Computed values

According to a collision-limit estimate on ωB97M(2)//PBE0-D3(BJ), the gas-phase reaction Si(OMe)4 → Si(OMe)3 + OMe (remark: not checked against measurements) has a log10 k_∞ (s⁻¹), upper bound, 200 °C of -37.7, a log10 k_∞ (s⁻¹), upper bound, 300 °C of -27.7 and a log10 k_∞ (s⁻¹), upper bound, 400 °C of -20.6. According to a collision-limit estimate on ωB97M(2)//PBE0-D3(BJ), the gas-phase reaction Li(OiPr) → Li + OiPr (remark: not checked against measurements) has a log10 k_∞ (s⁻¹), upper bound, 200 °C of -25.3, a log10 k_∞ (s⁻¹), upper bound, 300 °C of -18.0 and a log10 k_∞ (s⁻¹), upper bound, 400 °C of -12.9. According to a collision-limit estimate on CCSD(T)//PBE0-D3(BJ), the gas-phase reaction Pt(CO)3(PEt3) → Pt(CO)3 + PEt3 (remark: not checked against measurements) has a log10 k_∞ (s⁻¹), upper bound, 200 °C of 5.9, a log10 k_∞ (s⁻¹), upper bound, 300 °C of 8.3 and a log10 k_∞ (s⁻¹), upper bound, 400 °C of 10.0. According to a collision-limit estimate on CCSD(T)//PBE0-D3(BJ), the gas-phase reaction LaCp3(AsH3) → LaCp3 + AsH3 (remark: not checked against measurements) has a log10 k_∞ (s⁻¹), upper bound, 200 °C of 12.3. At the a collision-limit estimate on r2SCAN-D4//PBE0-D3(BJ) level, the gas-phase reaction MoO → Mo + O (remark: not checked against measurements) shows a log10 k_∞ (s⁻¹), upper bound, 200 °C of -41.6, a log10 k_∞ (s⁻¹), upper bound, 300 °C of -31.7 and a log10 k_∞ (s⁻¹), upper bound, 400 °C of -24.7. At the a collision-limit estimate on r2SCAN-D4//PBE0-D3(BJ) level, the gas-phase reaction SbCl2 → SbCl + Cl (remark: not checked against measurements) shows a log10 k_∞ (s⁻¹), upper bound, 200 °C of -20.0, a log10 k_∞ (s⁻¹), upper bound, 300 °C of -13.8 and a log10 k_∞ (s⁻¹), upper bound, 400 °C of -9.4. At the a collision-limit estimate on PBE0-D3(BJ) level, the gas-phase reaction SiCl2(PMe3) → SiCl2 + PMe3 (remark: not checked against measurements) shows a log10 k_∞ (s⁻¹), upper bound, 200 °C of 4.3, a log10 k_∞ (s⁻¹), upper bound, 300 °C of 6.7 and a log10 k_∞ (s⁻¹), upper bound, 400 °C of 8.3. According to a collision-limit estimate on ωB97M(2)//PBE0-D3(BJ), the gas-phase reaction [YBr3]2 → 2 YBr3 (remark: not checked against measurements) has a log10 k_∞ (s⁻¹), upper bound, 200 °C of -4.2, a log10 k_∞ (s⁻¹), upper bound, 300 °C of -0.2 and a log10 k_∞ (s⁻¹), upper bound, 400 °C of 2.7. According to a collision-limit estimate on ωB97M-V//PBE0-D3(BJ), the gas-phase reaction InMe3(OH2) → InMe3 + H2O (remark: not checked against measurements) has a log10 k_∞ (s⁻¹), upper bound, 200 °C of 12.0 and a log10 k_∞ (s⁻¹), upper bound, 300 °C of 12.7. At the a collision-limit estimate on PBE0-D3(BJ) level, the gas-phase reaction [InCl2(NMe2)]2 → 2 InCl2(NMe2) (remark: not checked against measurements) shows a log10 k_∞ (s⁻¹), upper bound, 200 °C of -5.9, a log10 k_∞ (s⁻¹), upper bound, 300 °C of -1.3 and a log10 k_∞ (s⁻¹), upper bound, 400 °C of 1.8. According to a collision-limit estimate on ωB97M(2)//PBE0-D3(BJ), the gas-phase reaction Cu(EtCp) → Cu + EtCp (remark: not checked against measurements) has a log10 k_∞ (s⁻¹), upper bound, 200 °C of -9.9, a log10 k_∞ (s⁻¹), upper bound, 300 °C of -5.3 and a log10 k_∞ (s⁻¹), upper bound, 400 °C of -2.0. According to a collision-limit estimate on ωB97M(2)//PBE0-D3(BJ), the gas-phase reaction AlCl2(OH) → AlCl(OH) + Cl (remark: not checked against measurements) has a log10 k_∞ (s⁻¹), upper bound, 200 °C of -36.8, a log10 k_∞ (s⁻¹), upper bound, 300 °C of -27.5 and a log10 k_∞ (s⁻¹), upper bound, 400 °C of -20.9. According to a collision-limit estimate on PBE0-D3(BJ), the gas-phase reaction HfCp2Me2 → HfCp2Me + Me (remark: not checked against measurements) has a log10 k_∞ (s⁻¹), upper bound, 200 °C of -11.0, a log10 k_∞ (s⁻¹), upper bound, 300 °C of -5.8 and a log10 k_∞ (s⁻¹), upper bound, 400 °C of -2.2. According to a collision-limit estimate on r2SCAN-D4//PBE0-D3(BJ), the gas-phase reaction Cu(hfac)2(NH2Me) → Cu(hfac)2 + MeNH2 (hfac: hexafluoroacetylacetonato) (remark: not checked against measurements) has a log10 k_∞ (s⁻¹), upper bound, 200 °C of 9.7, a log10 k_∞ (s⁻¹), upper bound, 300 °C of 11.1 and a log10 k_∞ (s⁻¹), upper bound, 400 °C of 12.0. According to a collision-limit estimate on r2SCAN-D4//PBE0-D3(BJ), the gas-phase reaction ZrF4(C2H4) → ZrF4 + C2H4 (remark: not checked against measurements) has a log10 k_∞ (s⁻¹), upper bound, 200 °C of 12.8. According to a collision-limit estimate on ωB97M(2)//PBE0-D3(BJ), the gas-phase reaction [In(NEt2)]2 → 2 In(NEt2) (remark: not checked against measurements) has a log10 k_∞ (s⁻¹), upper bound, 200 °C of 6.8, a log10 k_∞ (s⁻¹), upper bound, 300 °C of 8.9 and a log10 k_∞ (s⁻¹), upper bound, 400 °C of 10.3.